[r2SCAN meta-GGA] PdCu2Zn3 (P4/mmm): states at the Fermi level per eV per atom of its element (Pd 4d) = 0.26, states at the Fermi level per eV per atom of its element (Cu 3d) = 0.072, states at the Fermi level per eV per atom of its element (Zn 3d) = 0.007